the H$_3$O⁺-assisted cleavage of the Si–N bond of Si(OH)$_3$-N(SiH$_3$)$_2$ (a Si3N4 model cluster) by H$_3$PO$_4$ in water (explicit solvation by 3 extra waters, 1 molar etchant in preassociated form, associative channel) was studied in LC-ωPBE-D3(BJ)/SMD//B3LYP-D4 (remark: this method missed its lab check; the change with temperature is unreliable; ωB97M-V's Si-N barriers are far below those from measured etch rates), where its log10 of the pseudo-first-order Eyring rate constant per bond in s⁻¹ at 80 °C and 1 mol/L preassociated etchant equals 2.0 and its log10 of the pseudo-first-order Eyring rate constant per bond in s⁻¹ at 160 °C and 1 mol/L preassociated etchant equals 2.0.
One impact of a neutral 25 eV Xe atom on bromine-terminated silicon (100) in the 2×1 reconstruction (one Br at each end of every dimer) (impinging normally, impact parameters 0.93 Å (Br, 2.1 Å above the top) and 0.70 Å (Si, at the top), slab 0 K) was studied in r2SCAN molecular dynamics (remark: one trajectory, not a mean), where its final E$_k$(remaining atoms) at t = 559 fs equals 7.01 eV, its final ΔE$_{pot}$ (t = 559 fs) equals 9.68 eV and its E$_{diss}$ (damping into the surrounding solid, end of the 559 fs run) equals 5.93 eV.
An F atom (bonded to Ti, and to Hf of the surface) of intact adsorbed TiF4 on amorphous HfO$_2$ surface at a coverage of 6.7 OH per nm² (areal coverage of 0.84 per square nanometer) was studied in HSE06 ΔSCF on r2SCAN+rVV10 geometries (remark: its lab check passed, but had no case like this; one small patch, and a learned potential made the glass; partly dissociated, with a bond stretched by over 18%; a bond of the surface opens), where its E$_B$(F 1s) (adsorbate-free surface E$_{vac}$ = 0, calibrated to one experimental line) equals 689.78 eV.
An In atom (bonded to 5 O; 3.07 Å from the defect) at an O vacancy holding one H (charge -1; as H on metal; the missing O was bonded to 1 In, 1 Ga and 1 Zn; nearest metals Ga at 1.5 Å, In at 1.8 Å, Zn at 2.1 Å, In at 3.6 Å and In at 3.6 Å) in amorphous In-Ga-Zn oxide (In:Ga:Zn = 2:1:1) was studied in HSE06 on r2SCAN geometries (remark: such values missed their lab check, which had only other elements; a learned potential made the glass; it may ionize in a larger cell; metals trap two of the electrons, and in HSE06 such forms are almost never as stable as charge +1; the sign means little, as η is near 1), where its QCC C_Q for In-115 equals -151 MHz.
Within r2SCAN+rVV10, the reaction Hf-N + H2 → Hf-H + H-N of one molecule with one Hf-N bond in amorphous phase of Hf$_2$Si$_2$O$_5$N$_2$ (at one 2.05 Å bond picked for a low product, with the attacked Hf bonded to 3 N and 3 O, and the leaving N to 1 Si and 2 Hf at angles of 116° and 130° to the bond, in the product) (remark: a learned potential made the glass; other bonds change too; the attacked bond doesn't fully break) is found to have a Bader effective charge of the Hf being attacked of 2.53 e, an AIM charge on the departing nitrogen atom of -1.82 e, a net Bader charge on the reacting molecule's attacking H of -0.56 e and an AIM charge on the hydrogen atom being transferred of 0.45 e.
Within optB88-vdW//rev-vdW-DF2, the dissociation of adsorbed HCOOH to adsorbed HCO and OH on the Ru(10$\bar{1}$5) surface with C$_2$H$_5$ preadsorbed at a coverage of 5.9 nm⁻² (surface cell area 1.35 nm²) (remark: the same calculation in rev-vdW-DF2 missed its lab check on clean surfaces' barriers; the layer has a lower arrangement that the search missed; the barrier may be too high, as the path starts above the reactants' lowest state; the layer rearranges into a higher form than its reference, and a lower one may exist; the search may have missed a lower arrangement of the layer) is found to have a difference in gas-referenced transition-state energy between the covered and clean surfaces (covered − clean) of 0.97 eV.
An ordered monolayer of the alcohol C4H10O (R-OH → RO* + H*, R = butyl, H* on a surface anion) on bare RuO2(110) was studied in optB88-vdW on rev-vdW-DF2 geometries (remark: this kind of calculation missed its lab check; r2SCAN+rVV10's magnetism here may be an artefact; at one density or more, protons moved, so the layer isn't quite the equation's product; at one density or more, without spin, though the layer may be magnetic), where its SAM packing density with the lowest energy per adsorbate (2.55 vs 3.4 vs 5.1) equals 2.55 molecules/nm².
Within r2SCAN+rVV10//rev-vdW-DF2, the reaction Ti(N(CH3)2)3(Cp)* → Ti(N(CH3)2)2(Cp)* + N(CH3)2* on Si-terminated TiSi(210) (axes b < c < a) (remark: this method puts whole depositions too far uphill) is found to have a reaction energy relative to isolated adsorbed species, without coadsorbate interactions of -1.49 eV.
Within HSE06 on r2SCAN+rVV10 geometries, Sc substituting for Ga at the 180° domain wall on (11$\bar{2}$0) in wurtzite GaN (armchair IDB, q = 0, 1 defect per 114 Å² of wall, rigid planar wall motion) (remark: not checked against measurements) is found to have a migration barrier for the domain-wall step through the defect, easier direction of 2.080 eV, an energy barrier for the DW to step through the point defect, hard direction of motion of 2.080 eV, an overall DW propagation barrier across the defect site (easier direction) of 2.375 eV, an overall energy barrier for the domain wall to pass the defect, harder direction of 2.387 eV and an activation energy for motion of an equal area of pristine domain wall of 2.262 eV.
Vacancy-mediated Sc diffusion in Ir (space group Fm$\bar{3}$m) (occupying the Ir lattice site, associated with a missing Ir atom) was studied in RPBE on r2SCAN geometries (remark: not checked against measurements), where its 3D migration barrier equals 2.32 eV, its maximum saddle-point energy of the dopant-moving jumps, with the lowest dopant–vacancy pair as zero equals 1.04 eV and its solute–vacancy binding energy (positive = attractive) equals -0.01 eV.
Within r2SCAN+rVV10, the Ru monomer on Ta(110) with a quarter of the first-layer atoms replaced by Pb (remark: not checked against measurements; the search for paths was incomplete; a saddle lies slightly off the traced path; probably depends on the cell's size; the added element's arrangement is assumed) is found to have a lowest-barrier direction's hop activation energy of 1.549 eV.
the aqueous reaction of water with the SiCN model cluster Si(NH$_2$)$_3$-N(CH$_3$)SiH$_3$ that breaks the Si–N bond (associative reaction in pure water with 3 more waters included explicitly) was studied in ωB97M-V/C-PCM//B3LYP-D4 (remark: this method missed its lab check; ωB97M-V's Si-N barriers are far below those from measured etch rates), where its Δ‡G at 25 °C (greatest increase from the reactants or any preceding local minimum) equals 90.4 kJ mol⁻¹.